crystal; symmetry; system; theory; remark; result
extra Sc atom in organosilicate glass (SiCOH) with one methyl group to each Si; -; charge state +2, EF at midgap, averaged over the lowest-energy site of each cell; DD-PBE0 on r2SCAN geometries; "not checked against measurements; the glass is a bond-switching model"; solution energy relative to a free Sc atom -3.51 eV
cubic HfC; #225; Ag incorporated on the Hf sublattice, chemical potentials bounded by the elemental phases or spontaneous vacancy formation, competing compounds not considered; DFT-r2SCAN; not checked against measurements; "defect formation energy of dissolved Ag, Hf-rich chemical potentials, bulk Ag reference 6.95 eV; defect formation energy of dissolved Ag, C-rich chemical potentials, bulk Ag reference 5.50 eV"
amorphous GeSe2; -; one CH4 molecule, at one cell's lowest site, centred 3.43 Å from the nearest atom of the undisturbed glass, closest contact H to Se 2.87 Å; rev-vdW-DF2 on r2SCAN+rVV10 geometries; "not checked against measurements; a learned potential made the glass"; solution energy E_sol (gas-phase reference, negative = bound) -0.20 eV
orthorhombic TiSi2; #63; Br interstitial defect, most stable configuration, Br on the site of a displaced Si atom, 6 Ti and 7 Si neighboring Br, host Si left off lattice positions, Br from HBr with H2 evolution; r2SCAN+rVV10 on rescaled r2SCAN geometries; "not checked against measurements; the lowest interstitial has a host atom off its site, which may take a high barrier to reach"; "solution energy without ZPE correction 7.77 eV; energy of solution corrected for zero-point vibrations using r2SCAN frequencies 7.77 eV"
trigonal V2N; #162; Ta incorporated on the vanadium sublattice; RPBE on r2SCAN geometries; not checked against measurements; heat of solution of tantalum (references: bulk Ta and bulk V) 0.43 eV
cubic RhAl; #221; Mo incorporated on the Rh sublattice, chemical potentials bounded by the elemental phases or spontaneous vacancy formation, competing compounds not considered; RPBE on r2SCAN geometries; not checked against measurements; "defect formation energy of dissolved Mo, Rh-rich chemical potentials, bulk Mo reference 1.82 eV; defect formation energy of dissolved Mo, Al-rich chemical potentials, bulk Mo reference 0.23 eV"
hexagonal ZrB2; #191; Sb incorporated on the B sublattice; optB86b-vdW on r2SCAN geometries; "not checked against measurements; may not be converged with the cell's size"; heat of solution of antimony (references: bulk Sb and bulk B) 7.44 eV
cubic TiC; #225; In interstitial defect; PBEsol on r2SCAN geometries; "not checked against measurements; it pushes an atom of C off its site"; In defect formation energy (reference: elemental bulk In) 8.71 eV
hexagonal V2AlC; #194; Be incorporated on the Al sublattice; RPBE on r2SCAN geometries; not checked against measurements; heat of solution of beryllium (references: bulk Be and bulk Al) 0.95 eV
TaN; P-6m2; Ir on Ta's site; optB86b-vdW on r2SCAN geometries; "not checked against measurements; may not be converged with the cell's size"; heat of solution of iridium (references: bulk Ir and bulk Ta) 4.87 eV
trigonal Ta2C; #164; Ge incorporated on the C sublattice, chemical potentials bounded by the elemental phases or spontaneous vacancy formation, competing compounds not considered; RPBE on r2SCAN geometries; not checked against measurements; "defect formation energy of dissolved Ge, Ta-rich chemical potentials, bulk Ge reference 3.01 eV; defect formation energy of dissolved Ge, C-rich chemical potentials, bulk Ge reference 4.99 eV"
an extra Ir atom in amorphous SiO2 with one OH group to six Si; -; charge -1, Fermi level at mid-gap, mean over cells' lowest sites; PBEsol on r2SCAN geometries; "not checked against measurements; the glass is a bond-switching model"; "formation energy in the Ir-rich limit (bulk Ir reference) 4.95 eV; solution energy relative to a free Ir atom -3.42 eV"